Q: What does r²SCAN+U give for monoclinic AlMnLi4O6 (C2, #5)?
A: The volume magnetization μ_0M is 0.24 T and the DOS spin polarization at E_F is 100 %.

Task: estimate the r²SCAN+U result for monoclinic Mn3Ni3Li4Te2O16 (Cm, #8).
Answer: volume magnetization μ_0M 0.20 T

Q: What does r²SCAN give for monoclinic RuCuCa2O6 (P2_1/c, #14)?
A: The volume magnetization μ_0M is 0.11 T.

Q: What does r²SCAN give for LaY2Ru (Pnma)?
A: The volume magnetization μ_0M is 0.025 T and the DOS spin polarization at E_F is 13 %.

Task: estimate the r²SCAN result for orthorhombic Ag3Sr2Ba3 (Cmcm, #63).
Answer: volume magnetization μ_0M 0.026 T and DOS spin polarization at E_F 14 %

Task: estimate the r²SCAN result for Hf2MoMn3 (R-3m).
Answer: volume magnetization μ_0M 0.49 T and DOS spin polarization at E_F 11 %

Q: What does r²SCAN+U give for triclinic Sn2Ni3Li5O10 (P-1, #2)?
A: The volume magnetization μ_0M is 0.31 T.

Task: estimate the r²SCAN+rVV10 result for C10H10Cl10Cu3N2 (P-1).
Answer: volume magnetization μ_0M 0.023 T

Task: estimate the r²SCAN+rVV10 result for monoclinic Bi2Ba6PSe (P2_1/c, #14).
Answer: volume magnetization μ_0M 0.027 T and DOS spin polarization at E_F 92 %

Task: estimate the r²SCAN result for monoclinic NpAg3Se4 (C2/m, #12).
Answer: volume magnetization μ_0M 0.18 T and DOS spin polarization at E_F 3 %

Task: estimate the r²SCAN result for Li3In3RhO8 (R-3m).
Answer: volume magnetization μ_0M 0.069 T

Task: estimate the r²SCAN result for trigonal Ga2MnV3C2 (P3m1, #156).
Answer: volume magnetization μ_0M 0.35 T and DOS spin polarization at E_F -24 %

Q: What does r²SCAN+U give for rhombohedral Mo2NiBaO8 (R-3, #148)?
A: The volume magnetization μ_0M is 0.14 T.

Q: What does r²SCAN give for tetragonal CuPt4PdCo2 (P4mm, #99)?
A: The volume magnetization μ_0M is 0.59 T and the DOS spin polarization at E_F is -49 %.

Q: What does r²SCAN give for orthorhombic Ni5Fe (Amm2, #38)?
A: The volume magnetization μ_0M is 1.18 T and the DOS spin polarization at E_F is -73 %.

Task: estimate the r²SCAN result for monoclinic Rh2Sc3La2 (C2/m, #12).
Answer: volume magnetization μ_0M 0.025 T and DOS spin polarization at E_F 13 %